Simulation summary

PBEsol gives MnIrCoPb (space group Imm2, #44) a calculated band gap of 0.00 eV.